Simulation summary

[r2SCAN with HSE06 band edges] AgAl3As2Se2 (space group P-4m2), Ag vacancy, in the growth that favours it most (remark: further charges may be stable): defect formation enthalpy with the Fermi energy at midgap = 0.03 eV
[r2SCAN with HSE06 band edges] orthorhombic zinc monoantimonide, point defect N_{Sb}, at the chemical potential limit most favorable to the defect: defect formation enthalpy with the Fermi energy at midgap = 2.61 eV
[r2SCAN with HSE06 band edges] Zn₂GeSiN₄ (space group P2₁, monoclinic), point defect Ge_{Zn}, 2a site (0.41, 0.5, 0.88), in equilibrium with the host's decomposition products: defect formation enthalpy with the Fermi energy at midgap = 1.27 eV
[r2SCAN with HSE06 band edges] Ge₃SiO₈ (space group P3₂21, trigonal), point defect F_{O}, 6c site (0.19, 0.55, 0.92), most favorable growth conditions for this defect: defect formation enthalpy with the Fermi energy at midgap = 0.47 eV